DFT-PBEsol run on F diffusion along the coincidence interface of W(110) with N-terminated TiN(111), matched at 14:13 surface cells, rotated by 0.8°, TiN strained by 0.8% and -2.2% (remark: the same calculation in r2SCAN missed its lab check; an idealized interface; metastable, as the host can rebuild around the defect) finished: F_i migration barrier, [-111] direction = 1.81 eV, F_i migration barrier, [1-12] direction = 1.81 eV